Formula	Symmetry	Case	Method	Remark	Result
zinc-blende GaAs	F-43m, no. 216	vacancy on the arsenic sublattice paired with silicon substituting for arsenic (VAs–SiAs), charge -1, spin 1/2, about C1 symmetry, nucleus: Ga with 3 As at 2.51 to 2.65 Å and 1 Ga at 2.90 Å, 3.57 Å from the atom with the most spin	r2SCAN on HSE06 geometries	this charge is never the stable one	net spin within the atom's Voronoi cell 0.041 electrons
(001)-oriented tetragonal BaTiO3 film (P4mm) sandwiched between shorted oxygen-terminated RuO2(110) electrodes	-	11 cation planes thick, ending in BaO, rutile RuO2 strained to fit the film, single domain, polarity named as it started, at the interface that the polarization points toward	r2SCAN+rVV10	not checked against measurements; the film didn't stay uniform, so its phase and any polarization are only the starting ones; an interface reacted	areal density of Ba(film)–Ru(electrode) contacts 16.5 per nm²; shortest contact distance between film Ba and electrode Ru atoms 3.31 Å; interatomic distance averaged over Ba(film)···Ru(electrode) contacts 3.82 Å